Formula; Symmetry; Case; Method; Remark; Result
tetragonal barium titanate; P4mm; Ni substituting for Ba (Ni(Ba)); HSE06; "the perfect host is probably unstable at 0 K; this method missed its lab check"; "max. stable charge state q 1 e; lowest stable net charge -1 e"
reaction Rh(EtCp)(chd)(g) + 39/2 O3(g) → Rh(s) + C6H6(g) + 7 CO2(g) + 39/2 O2(g) + 11/2 H2O(g); -; chd: 1,3-cyclohexadiene; optB88-vdW//rev-vdW-DF2; this method missed its lab check, putting depositions too far uphill; "electronic contribution to the reaction energy -67.44 eV; ΔrG at 200 °C, pi = 1 bar for every gas -75.85 eV; ΔrG at 300 °C, pi = 1 bar for every gas -77.67 eV; ΔrG at 400 °C, pi = 1 bar for every gas -79.44 eV"
amorphous WO3 with 4.1 OH per nm² (a model of tungsten's native oxide); -; reaction HfCp2Me2 → Hf(C5H5)2Me* + Me* (HfCp2Me2 = bis(cyclopentadienyl)dimethylhafnium), 1.46 nm² cell, gas at 10 Pa; transition-state theory on optB88-vdW//r2SCAN+rVV10; "r2SCAN+rVV10 missed its lab check on sticking probabilities; one patch of a glass that a learned potential made; the product can fall back, so it assumes a further step that takes 1 s; with estimated vibrations"; "log10(r_net / s⁻¹) per site at 150 °C, competing reactions neglected 3.0; log10(r_net / s⁻¹) per site at 250 °C, competing reactions neglected 1.6; log10(r_net / s⁻¹) per site at 350 °C, competing reactions neglected -1.0; log10(r_net / s⁻¹) per site at 450 °C, competing reactions neglected -2.9"
O-vacancy defect in an a-In-Ga-O film composition of In:Ga = 1:1 (atomic); -; simulation cell of 180 atoms, sample ID 8; r2SCAN + transition-state theory; "a learned potential made the glass; not checked against measurements"; "lg(D / cm² s⁻¹) at 100 °C for q = +2 -21.9; lg(D / cm² s⁻¹) at 200 °C for q = +2 -17.4; lg(D / cm² s⁻¹) at 300 °C for q = +2 -14.6; lg(D / cm² s⁻¹) at 400 °C for q = +2 -12.7"